DFT results

Crystal & Space group & System & Method & Remark & Conduction-band effective mass [m₀] \\
\hline
GaInCu$_2$O$_4$ & P$\bar{3}$m1 & 1/1 superlattice & PBE & - & 0.45 \\
AlInP$_2$ & Pmc2$_1$ & - & PBEsol & - & 0.30 \\
cubic perovskite lanthanum gallate & - & - & PBE & - & 0.58 \\
In3Ga3P2As2Sb2 & Pmn21 & 2 + 2 superlattice & r2SCAN & doubtful: the gap is so narrow that the bands may be inverted & 0.03 \\
CdSnRb$_2$I$_6$ & P4/m & - & PBE & - & 0.49 \\
tetragonal lead titanate & P4mm & - & LDA+U & doubtful & 1.13 \\
Sn$_2$Ge$_2$SSe$_3$ & Pm & 4/4 superlattice & LDA & doubtful: the k-points may have missed a band edge, or a crossing of bands & 0.22 \\
Mg$_3$AsP & P$\bar{3}$m1 & 2/2 superlattice & GLLB-SC & - & 0.35 \\
CuLiClBr & Pm & 1/1 superlattice & PBE+D3 & - & 0.29 \\
lithium silver palladium oxide (LiAgPdO₂) & Imm2 & - & PBE & - & 0.78 \\
Al$_2$In$_2$SbAsP$_2$ & Pmm2 & 1/1 superlattice & LDA & - & 0.10 \\
InTlCs$_2$Cl$_6$ & Fm$\bar{3}$m & 1/1 superlattice & SCAN & - & 0.38 \\
Sc2TaNbO8 & P-1 & 2 + 2 superlattice & LDA & - & 2.09 \\
ordered MgS₀.₂₅Se₀.₂₅Te₀.₅ & P4mm & - & PBE & - & 0.27 \\
Zn$_2$SSe & P3m1 & - & r2SCAN & - & 0.17 \\
Y2GaN3 & P-3m1 & - & PBE & - & 0.34 \\